Simulation summary

## ScPd14Zn (#123)
DFT (PBEsol) results
electronic DOS in a window of about ±0.4 eV centered on the Fermi energy: 1.119 states/eV per atom

## CuFe4NiO8 (#12)
DFT (PBEsol) results
remark: doubtful
electronic DOS in a window of about ±0.4 eV centered on the Fermi energy: 0.604 states/eV per atom
spin polarisation near the Fermi level: -58.72 %
largest local spin magnetic moment μ_spin: 3.245 μB

## Ca2Mg3La (#123), strontium dopant on a lanthanum site (Sr_La), 1-in-4 replacement
HSEsol results
electronic DOS in a window of about ±0.4 eV centered on the Fermi energy: 0.759 states/eV per atom

## TiAgAl2 (#119), neutral aluminum-on-silver antisite defect (Al_Ag), supercell size: 36 atoms
v2-sregTM results
electronic DOS in a window of about ±0.4 eV centered on the Fermi energy: 0.767 states/eV per atom

## Ti2Nb3CN4 (#187), neutral vacant carbon site (Va_C), supercell size: 40 atoms
DFT (PBEsol) results
electronic DOS in a window of about ±0.4 eV centered on the Fermi energy: 0.465 states/eV per atom

## Hf2Zr2MoC5 (#160), neutral vacant carbon site (Va_C) (site 4 of 5), supercell size: 30 atoms
HSEsol results
electronic DOS in a window of about ±0.4 eV centered on the Fermi energy: 0.170 states/eV per atom

## Hf2ZrSn2Se10 (P-1), neutral Zr-on-Hf antisite, 30-atom cell
rVV10 results
electronic DOS in a window of about ±0.4 eV centered on the Fermi energy: 0.310 states/eV per atom

## TiNb7Al4C4 (#156)
DFT (PBEsol) results
electronic DOS in a window of about ±0.4 eV centered on the Fermi energy: 0.373 states/eV per atom

## 4Hb-TaS2 (P63/mmc), Li substituting for Ta (site 2 of 2), 1 in 12
optB88-vdW results
electronic DOS in a window of about ±0.4 eV centered on the Fermi energy: 0.491 states/eV per atom

## WPtNi2 (#119)
HSE06 hybrid DFT results
electronic DOS in a window of about ±0.4 eV centered on the Fermi energy: 0.457 states/eV per atom

## Nb3In (#223), lithium dopant on an indium site (Li_In), 1-in-8 replacement
HISS results
electronic DOS in a window of about ±0.4 eV centered on the Fermi energy: 0.940 states/eV per atom

## Zn2Al7 (#162), cadmium dopant on a zinc site (Cd_Zn), 1-in-6 replacement
HSE06 hybrid DFT results
remark: doubtful
electronic DOS in a window of about ±0.4 eV centered on the Fermi energy: 0.294 states/eV per atom

## TiNbSi4 (#12)
r2SCAN meta-GGA results
electronic DOS in a window of about ±0.4 eV centered on the Fermi energy: 0.384 states/eV per atom

## Ca3LaTi4O12 (#6), scandium dopant on a titanium site (Sc_Ti) (site 2 of 2), 1-in-8 replacement
WC results
electronic DOS in a window of about ±0.4 eV centered on the Fermi energy: 0.147 states/eV per atom

## Mg2Pt6B (#123), neutral vacant magnesium site (Va_Mg), supercell size: 36 atoms
r2SCAN meta-GGA results
electronic DOS in a window of about ±0.4 eV centered on the Fermi energy: 0.567 states/eV per atom

## ordered Sn0.6Si0.4 (#74), neutral vacant silicon site (Va_Si) (site 2 of 2), supercell size: 30 atoms
r²SCAN+rVV10 results
electronic DOS in a window of about ±0.4 eV centered on the Fermi energy: 0.256 states/eV per atom

## RuIn2 (#123)
DFT-LDA results
electronic DOS in a window of about ±0.4 eV centered on the Fermi energy: 0.482 states/eV per atom

## SrCuTiH6 (F-43m), neutral Cu vacancy, 36-atom cell
BLYP results
electronic DOS in a window of about ±0.4 eV centered on the Fermi energy: 0.551 states/eV per atom
spin polarisation near the Fermi level: 62.27 %
total magnetic moment per cell: 3.106 μB
largest local spin magnetic moment μ_spin: 0.629 μB

## SrY2S3 (#164)
HSE06 hybrid DFT results
electronic DOS in a window of about ±0.4 eV centered on the Fermi energy: 0.258 states/eV per atom

## Ta6WC7 (P-1)
HSE06 hybrid DFT results
electronic DOS in a window of about ±0.4 eV centered on the Fermi energy: 0.287 states/eV per atom

## MgLa2CoC (#123), boron dopant on a carbon site (B_C), 1-in-6 replacement
HSE06 hybrid DFT results
electronic DOS in a window of about ±0.4 eV centered on the Fermi energy: 0.497 states/eV per atom

## Pt8Cu3AgGa4 (Immm)
SG4 results
electronic DOS in a window of about ±0.4 eV centered on the Fermi energy: 0.269 states/eV per atom

## V2Ir3Al (P4/mmm), Ge substituting for Al, 1 in 4
r2SCAN meta-GGA results
electronic DOS in a window of about ±0.4 eV centered on the Fermi energy: 0.720 states/eV per atom

## MgCrPd6 (P4/mmm), neutral Pd vacancy (next to 4 Cr and 8 Pd), 32-atom cell
r2SCAN meta-GGA results
electronic DOS in a window of about ±0.4 eV centered on the Fermi energy: 0.872 states/eV per atom
total magnetic moment per cell: 0.002 μB
largest local spin magnetic moment μ_spin: 3.466 μB